## zinc-blende Si0.5Ge0.5, vacancy–hydrogen defect pair (V_{Ge}–H_{i}), alloy with ordered site occupancy, spin-only moment 1 μ_B at charge state 0, 0 μ_B at charge state -1
HISS results
remark: the same atoms are lower as another defect; the spin is unsure; such values missed their lab check
relaxation energy in charge state 0, from the equilibrium geometry of charge state -1: 0.43 eV
Huang–Rhys factor in charge state 0, starting from the geometry of charge state -1: 28
effective phonon frequency ħΩ for charge state 0 in the 0/-1 configuration coordinate diagram: 15 meV
relaxation energy in charge state -1, from the equilibrium geometry of charge state 0: 0.34 eV
Huang–Rhys factor in charge state -1, starting from the geometry of charge state 0: 25
effective phonon frequency ħΩ for charge state -1 in the 0/-1 configuration coordinate diagram: 14 meV

## beta-Ga2O3, calcium–vacancy defect pair (Ca_{Ga}–V_{O}), mean bond lengths 2.00 Å to the 6 O neighbours of the Ga site and 1.87 Å to the 3 Ga neighbours of the O site, net magnetization 1 μB at charge 0 and 0 μB at charge -1, metastable configuration of charge 0
DD-r2SCAN results
remark: one charge is never the lowest (negative U); such values missed their lab check
relaxation energy in charge state 0, from the equilibrium geometry of charge state -1: 1.43 eV
Huang–Rhys factor in charge state 0, starting from the geometry of charge state -1: 51
effective phonon frequency ħΩ for charge state 0 in the 0/-1 configuration coordinate diagram: 24 meV
relaxation energy in charge state -1, from the equilibrium geometry of charge state 0: 1.59 eV
Huang–Rhys factor in charge state -1, starting from the geometry of charge state 0: 46
effective phonon frequency ħΩ for charge state -1 in the 0/-1 configuration coordinate diagram: 31 meV